At the PBEsol+DMFT level, Cr3GaC2 in P63/mmc shows a maximum long-time d-shell magnetic moment in the paramagnetic phase of 0.742 Bohr magnetons, a maximum equal-time d-shell moment of 2.062 Bohr magnetons and a quasiparticle mass enhancement of 1.682. According to PBEsol+DMFT, Co<sub>2</sub>Cu<sub>2</sub>Ni<sub>3</sub> in C2/m, No. 12 has a maximum long-time d-shell magnetic moment in the paramagnetic phase of 1.027 Bohr magnetons, a maximum equal-time d-shell moment of 1.661 Bohr magnetons and a quasiparticle mass enhancement of 2.463. At the PBEsol+DMFT level, orthorhombic MoO<sub>3</sub>Sr shows a maximum long-time d-shell magnetic moment in the paramagnetic phase of 0.475 Bohr magnetons, a maximum equal-time d-shell moment of 1.763 Bohr magnetons and a quasiparticle mass enhancement of 1.502. At the PBEsol+DMFT level, Ni<sub>7</sub>W in P-6m2, No. 187 (-1.5% axial strain in the [1-100] direction) shows a maximum long-time d-shell magnetic moment in the paramagnetic phase of 0.293 Bohr magnetons, a maximum equal-time d-shell moment of 1.044 Bohr magnetons and a quasiparticle mass enhancement of 1.631. According to PBEsol+DMFT, Au<sub>2</sub>In<sub>3</sub>Ni in P3m1, No. 156 has a maximum long-time d-shell magnetic moment in the paramagnetic phase of 0.077 Bohr magnetons, a maximum equal-time d-shell moment of 0.950 Bohr magnetons and a quasiparticle mass enhancement of 1.179. According to PBEsol+DMFT, isoferroplatinum (FePt<sub>3</sub>) (+0.8% axial strain in the [111] direction) (remark: not the ground state) has a maximum long-time d-shell magnetic moment in the paramagnetic phase of 2.930 Bohr magnetons and a maximum equal-time d-shell moment of 3.066 Bohr magnetons. At the PBEsol+DMFT level, ordered Mn<sub>3</sub>Si<sub>1.5</sub>Ge<sub>0.5</sub> in R3m, No. 160 (at a pressure of 3 GPa) shows a maximum long-time d-shell magnetic moment in the paramagnetic phase of 0.956 Bohr magnetons, a maximum equal-time d-shell moment of 2.128 Bohr magnetons and a quasiparticle mass enhancement of 2.303. At the PBEsol+DMFT level, ordered Hf<sub>0.5</sub>Ti<sub>0.5</sub>NiSi in Amm2, No. 38 (+1.5% (001) biaxial strain) shows a maximum long-time d-shell magnetic moment in the paramagnetic phase of 0.087 Bohr magnetons, a maximum equal-time d-shell moment of 1.624 Bohr magnetons and a quasiparticle mass enhancement of 1.167. According to PBEsol+DMFT, Hf4Co2Cu in R-3m has a maximum long-time d-shell magnetic moment in the paramagnetic phase of 0.243 Bohr magnetons, a maximum equal-time d-shell moment of 1.456 Bohr magnetons and a quasiparticle mass enhancement of 1.171. At the PBEsol+DMFT level, Cr<sub>7</sub>Ga<sub>3</sub> in C2/m, No. 12 shows a maximum long-time d-shell magnetic moment in the paramagnetic phase of 2.219 Bohr magnetons and a maximum equal-time d-shell moment of 2.938 Bohr magnetons. At the PBEsol+DMFT level, Ta2MoCo6Al3 in P4/mmm shows a maximum long-time d-shell magnetic moment in the paramagnetic phase of 0.174 Bohr magnetons, a maximum equal-time d-shell moment of 1.763 Bohr magnetons and a quasiparticle mass enhancement of 1.304. According to PBEsol+DMFT, tetragonal CrB in I41/amd has a maximum long-time d-shell magnetic moment in the paramagnetic phase of 0.162 Bohr magnetons, a maximum equal-time d-shell moment of 1.860 Bohr magnetons and a quasiparticle mass enhancement of 1.231.